ZrTiGe2O8 [I-4] | HSE06 | density ρ: 5.778 g/cm^3 | mean nearest-neighbor separation: 1.817 Å | a-axis length: 4.770 Å | lattice parameter c: 10.42 Å | avg. distance from Zr to its 8 NNs: 2.187 Å | avg. distance from Ti to its 8 NNs: 2.113 Å
(100)-oriented Ni$_3$B surface [I$\bar{4}$, no. 82], d$_{slab}$ = 8.3 Å | HSE06 (remark: doubtful: it includes the strain energy of another functional's geometry) | surface energy γ: 2.26 J m⁻²
(10$\bar{1}$0)-oriented Ca$_3$PtAl$_3$Sn$_2$ surface [P$\bar{6}$2m, no. 189], d$_{slab}$ = 12.5 Å | r²SCAN | N(E) within ~0.2 eV of E$_F$: 0.456 states/eV per atom
Ta$_2$NbCN$_2$ [Cm, no. 8], substitutional W on the Ta site (site 2 of 4), 1 out of 12 | HSE06 | ΔE$_{sub}$: 0.51 eV
ScGeSb$_3$Te$_7$ [P3m1, no. 156], neutral Te-site vacancy (site 7 of 7), supercell size: 36 atoms | HSE06 (remark: doubtful) | total spin magnetic moment of the cell: 0.500 μ_B | maximum local spin moment: 0.088 μ_B
LaFeAl4 [Pmma], (001) surface, 20.7 Å film | AM05 (remark: doubtful: it includes the strain energy of another functional's geometry) | surface energy γ: 1.33 J m⁻²
Ta4NbC5 [I4/m], (001) surface, 8.9 Å film | HSE06 | calculated energy band gap: 0.00 eV
(110)-oriented IrPtSi surface [F$\bar{4}$3m, no. 216], d$_{slab}$ = 6.0 Å | vdW-DF | WF: 5.18 eV
MnPtNi$_2$ [I$\bar{4}$m2, no. 119] | LDA | N(E) within ~0.4 eV of E$_F$: 1.274 states/eV per atom | maximum local spin moment: 2.988 μ_B
Cu$_3$AsS$_4$ [P$\bar{4}$3m, no. 215], substitutional Pb on the Cu site, 1 out of 12 | SevenNet-l3i5 (machine-learned potential) | ΔE$_{sub}$: 0.27 eV
(100)-oriented CoTeO$_3$ surface [Pnma, no. 62], d$_{slab}$ = 12.0 Å | PBEsol (remark: not the ground state) | maximum local spin moment: 2.476 μ_B
LaIrGe$_2$Si [I4mm, no. 107], neutral Ir on the La site, relative to the pure elements, supercell of 25 atoms | PET-OMat-S (machine-learned potential) | defect formation energy: 5.18 eV
(010)-oriented Ca$_2$AgCu$_2$ surface [C2/c, no. 15], d$_{slab}$ = 5.6 Å | r2SCAN+D3(BJ) | surface energy γ: 1.04 J m⁻²
(110)-oriented Ni$_8$Sb surface [I4/mmm, no. 139], d$_{slab}$ = 10.6 Å | r²SCAN (remark: doubtful: it includes the strain energy of another functional's geometry) | surface energy γ: 2.63 J m⁻²
MnFePd2Ni4 [Pmm2], neutral Pd-on-Fe antisite, 32-atom cell, from the pure elements | MACE-MPA-0 (machine-learned potential) | defect formation energy: 0.39 eV
(110)-oriented Y$_3$AgZn$_2$ surface [P4/mmm, no. 123], d$_{slab}$ = 10.0 Å | vdW-DF2 | WF: 3.75 eV
AgZnGaTe3 [Cm], (010) surface, 4.3 Å film | r²SCAN | calculated energy band gap: 2.06 eV
Ba3ScTi2O9 [P-3m1] | r²SCAN | atomic volume: 13.4 Å^3/atom
(010)-oriented B$_4$P$_2$AsSb surface [Cm, no. 8], d$_{slab}$ = 6.7 Å | r²SCAN | electron affinity χ: 4.80 eV
(100)-oriented layered perovskite NaLaTiO$_4$ surface, d$_{slab}$ = 3.7 Å | HSE12s | electron affinity χ: 1.46 eV
Sc$_4$TiN$_4$ [I4/m, no. 87], substitutional La on the Sc site, 1 out of 16 | PBEsol | N(E) within ~0.4 eV of E$_F$: 0.423 states/eV per atom
GdNi2Pd2In [Imm2] | SevenNet-0 (machine-learned potential) (remark: doubtful: the cell and its end members may not have kept one structure) | alloy formation enthalpy from the F$\bar{4}$3m parent compounds GdNi$_4$In and GdPd$_4$In: 7.540 meV/atom
ScAl$_2$Si$_2$ [P$\bar{3}$m1, no. 164] | BEEF-vdW | N(E) within ~0.4 eV of E$_F$: 0.341 states/eV per atom
SrMg$_5$Te$_5$Se [Cm, no. 8] | r²SCAN | CBM effective mass: 0.31 m_e